DFT results

According to HSE06 (partly with r2SCAN force constants) + T-matrix and Boltzmann transport, Mg on Si's site in 3C-SiC in F-43m (charge -2, no free-carrier scattering) (remark: the same calculation in r2SCAN missed its lab check on dopants that give free carriers; the defect's scattering is probably a little low; may not be converged in the phonon mesh) has a lattice heat conductivity for 1 × 10¹⁷ defects per cubic centimetre at room temperature of 541 W/m-K, a κ_lat(300 K) at a defect concentration of 1×10¹⁸ cm⁻³ of 535 W/m-K, a phonon thermal conductivity at room temperature and a defect density of 1 × 10¹⁹ cm⁻³ of 495 W/m-K, a lattice heat conductivity for 1 × 10²⁰ defects per cubic centimetre at room temperature of 353 W/m-K and a κL at room temperature with 1 × 10²¹ defects/cm³ of 185 W/m-K.